Calculated properties

Within PBEsol, Ga substituting for Si (site 4 of 4) in Ir2PtNiSi4 [Pm] (25% Ga) is found to have an electronic density of states near the Fermi level (within about 0.4 eV) of 0.318 states/eV per atom. Within PBE, SnCSi22 [P1] (remark: doubtful) is found to have a harmonic average of the effective mass of holes over crystal directions of 0.250 m_e. Hg3SeTe2 [I-4m2, #119] was studied in PBE (remark: doubtful: it includes the strain energy of another functional's geometry), where its formation energy from the elements equals -0.2 eV atom⁻¹. In2GaAl3P6 [P31m, #157] was studied in PBE, where its formation energy from the elements equals -0.4 eV atom⁻¹. Within PBE, the (11-20) surface of Nb2CN [R-3m] (7.8 Å film) (remark: doubtful: it includes the strain energy of another functional's geometry) is found to have a surface energy per unit area of 2.6 J m-2. Within LDA, a two-dimensional structure of GeSb2SeTe3 [R3m, #160] (number of layers: 1) is found to have an electron affinity (EA) of 5.0 eV. Within PBE, neutral fluorine in an interstitial position in Ga3As2Sb [P3m1, #156] (36-atom cell, μi = μi(pure element)) is found to have a defect formation energy of -2.1 eV. Within r2SCAN, InGa7As7Se [P1, #1] (middle dopant pair) (remark: doubtful: it includes the strain energy of another functional's geometry) is found to have a pair association energy (negative favors association) of 0.143 eV. A neutral sulfur vacancy defect (site 1 of 8) in NbWMo2S8 [P1, #1] (24-atom cell, μi = μi(pure element)) was studied in LDA (remark: doubtful: it includes the strain energy of another functional's geometry), where its defect formation energy equals 4.0 eV. Within r2SCAN, a substitutional oxygen impurity at the nitrogen site in HfZrCN [R3m, #160] (25% O-doped) is found to have an electronic density of states near the Fermi level (within about 0.4 eV) of 0.235 states/eV per atom. The (110) surface of ZrTi2N2O [I4mm] (8.7 Å film) was studied in r2SCAN, where its electronic density of states near the Fermi level (within about 0.2 eV) equals 0.496 states/eV per atom. Within PBEsol, a substitutional manganese impurity at the magnesium site in MgNiH2 [P4/mmm, #123] (+1% biaxial strain in the (001) plane (indexed on the ordered cell), 1 in 8) (remark: doubtful) is found to have a M_tot per cell of 3.535 Bohr magnetons. EuMnCoAs2 [I-4m2, #119] was studied in PBEsol (remark: doubtful), where its electronic density of states near the Fermi level (within about 0.2 eV) equals 0.871 states/eV per atom and its spin polarization ratio near the Fermi energy equals 36.46 %. Within PBEsol, the (111) RuGe2 surface [Fm-3m, #225] (slab thickness = 10.2 Å) is found to have an average nearest-neighbor distance of 2.504 angstrom, a film thickness measured between the outermost atomic centers of 8.035 angstrom and a minimum distance between any two atoms of 2.499 angstrom. Within PBEsol, HfZrGeSiO8 [I-4, #82] (remark: doubtful: it includes the strain energy of another functional's geometry) is found to have a mixing enthalpy with respect to I-4 Zr2GeSiO8 and I-4 Hf2GeSiO8 of -0.816 meV atom⁻¹. the (10-10) 2H-SiGe surface (H-capped slab of thickness 13.6 Å) was studied in HSE06@PBE, where its IP equals 4.7 eV. Within r2SCAN, AlGaAs2 [Cm, #8] is found to have a crystal density of 4.487 g/cc, an average nearest-neighbor distance of 2.454 angstrom, an a-axis length of 20.83 angstrom, a lattice constant b of 4.015 angstrom, a c-axis lattice parameter of 6.943 angstrom and an angle between the a and c axes of the conventional cell of 109.4 degrees. the (010) AgTlSe surface [Pnma, #62] (slab thickness = 6.9 Å) was studied in PBE0@PBE, where its theoretical minimum direct band gap equals 2.350 eV. A substitutional indium impurity at the platinum site (next to 2 S and 4 Se) in Pt2SSe3 [Pm, #6] (25% In-doped) was studied in GFN1-xTB (tight binding) (remark: doubtful: it relaxed to a cell whose proportions differ from the given one's by over 8%), where its electronic density of states near the Fermi level (within about 0.4 eV) equals 0.241 states/eV per atom. Ti2ZrSnO8 [I-4, #82] was studied in PBEsol, where its volume per atom equals 11 Å3/atom. When Bi (phase not stated) is measured, the mean surface energy is 0.55 J/m² (523 K, approximate value). Within PBE, the (0001) surface of rhombohedral Bi [R-3m] (11.6 Å film) (remark: doubtful: it includes the strain energy of another functional's geometry) is found to have a surface energy per unit area of 0.2 J m-2. Y2ScSb3 [Immm, #71] was studied in PBEsol (remark: doubtful: it includes the strain energy of another functional's geometry), where its formation energy from the elements equals -1.1 eV atom⁻¹. Within PBE, the (10-10) TaMoN2 surface [P-3m1, #164] (slab thickness = 4.9 Å) (remark: doubtful) is found to have an electronic density of states near the Fermi level (within about 0.2 eV) of 0.377 states/eV per atom. AgBiAsCl [R3m] was studied in PBE+D3(BJ), where its a-axis length equals 4.004 angstrom, its c-axis lattice parameter equals 21.06 angstrom, its crystal density equals 7.277 g/cc, its average nearest-neighbor distance equals 2.757 angstrom and its average interlayer spacing equals 7.021 angstrom. A sheet of Ga6Te3SeS2 was studied in HSE06@PBE (remark: doubtful: the step to a band edge, which was taken from another method's bands, may not hold here), where its theoretical Eg equals 2.2 eV. Within LDA, VAlSb [P3112, #151] is found to have an electronic density of states near the Fermi level (within about 0.4 eV) of 0.603 states/eV per atom, a spin polarization ratio near the Fermi energy of 6.47 % and a max. atomic spin moment ms of 0.340 Bohr magnetons. Within PBE, V2HfTa2C5 [Immm, #71] (remark: doubtful: it includes the strain energy of another functional's geometry) is found to have a formation energy from the elements of -0.6 eV atom⁻¹. the (001) TaNO surface [C2/m, #12] (slab thickness = 6.4 Å) was studied in PBEsol, where its IP equals 6.1 eV. The (11-20) surface of Ti2NBr [P-6m2] (9.3 Å film) was studied in RPBE, where its theoretical Eg equals 0.0 eV. Within PBEsol, the (110) Pt2CuZn surface [Fm-3m, #225] (slab thickness = 4.2 Å) is found to have an average nearest-neighbor distance of 2.597 angstrom, a film thickness measured between the outermost atomic centers of 2.487 angstrom and a minimum distance between any two atoms of 2.592 angstrom. Within r2SCAN+rVV10, VSnS4 [C2/m] is found to have an electronic density of states near the Fermi level (within about 0.2 eV) of 0.296 states/eV per atom, a spin polarization ratio near the Fermi energy of 88.11 % and a max. atomic spin moment ms of 1.175 Bohr magnetons. A sheet of ε-GaTe [P-6m2] (2 layers) was studied in HSE06 (remark: doubtful), where its electron affinity (EA) equals 3.7 eV.